With PET-MAD-S 1.6 (machine-learned potential), we obtain for neutral antisite platinum on the zinc sublattice (site 2 of 3) in La$_2$Pt$_3$Zn$_4$In [P-4m2, no. 115] (30-atom cell, chemical potentials of the pure elements) a defect formation energy of 0.10 eV.

With LDA, we obtain for a sheet of In$_8$TeS$_2$Se$_5$ [Pm, no. 6] (2-layer) (remark: doubtful) an EA of 4.75 eV.

Calculations on a neutral N vacancy (site 2 of 6) in Ga7AlN6P2 [Cm] (32-atom cell, from the pure elements) with HSE06 (remark: doubtful: it includes the strain energy of another functional's geometry) yield a defect formation energy of 4.26 eV.

With HSE06, we obtain for a sheet of ZrSn$_2$PtSe$_8$ [C2, no. 5] (1L) (remark: doubtful: it includes the strain energy of another functional's geometry) a formation energy from the elements of -0.67 eV/atom.

With HSE06, we obtain for Cd substituting for Ta in Ta2N [P-31m] (1 in 18) a DOS within ~0.4 eV of E$_F$ of 0.260 states/eV per atom.

Calculations on Co2Pt2Ni3 [R3m] with r²SCAN yield a volume per atom of 12.3 Å^3/atom.

With PBEsol, we obtain for a (11-20)-oriented surface of Rh$_2$Co$_3$Ni [P3m1, no. 156] (5.1 Å thick layer) an electron work function of 4.68 eV.

With PBEsol, we obtain for beryllium substituting for aluminum (next to 2 As and 2 P) in InAl$_3$P$_2$As$_2$ [P-4m2, no. 115] (on 1 of 12 sublattice sites) (remark: doubtful) a net magnetic moment of the simulation cell (spin only) of 0.256 μB and a largest on-site spin moment of 0.027 μB.

With PBEsol+SOC, we obtain for Co$_2$B [I4/mcm, no. 140] a magnetic moment of 0.63 μB/atom. As measured, it has a saturation moment per atom of 0.507 μB (Al2Cu type, bulk magnetic measurements).

With LDA, we obtain for the (001) surface of LiBiF4 [I41/a] (11.2 Å film) a valence band maximum below the vacuum level of 7.74 eV.

Calculations on IrCo$_3$Ni [Cm, no. 8] with PET-OMat-S (machine-learned potential) yield a volume per atom of 11.9 Å^3/atom.

Calculations on the (11-20) surface of Ti4GaAlN2 [P-6m2] (7.4 Å film) with HSE06 yield an electron work function of 3.17 eV.

With r²SCAN+rVV10, we obtain for iron substituting for manganese in Cs$_2$LiMnO$_4$ [Cmc2$_1$, no. 36] (on 1 of 4 sublattice sites) a net magnetic moment of the simulation cell (spin only) of 9 μB and a largest on-site spin moment of 2.161 μB.

Calculations on a (1 0 0)-oriented surface of SrNiGa$_3$ [I4mm, no. 107] (4.3 Å thick layer) with r²SCAN+rVV10 yield an electron work function of 3.43 eV.

Calculations on CaZr$_4$Zn$_5$ [P4/mmm, no. 123] with OFR2 (remark: doubtful: it includes the strain energy of another functional's geometry) yield a formation energy from the elements of -0.26 eV/atom.

Calculations on a neutral copper vacancy (4-fold site) in Ca$_2$LaCu$_4$Si$_4$ [Immm, no. 71] (33-atom host supercell) with OFR2 yield a DOS within ~0.4 eV of E$_F$ of 0.458 states/eV per atom.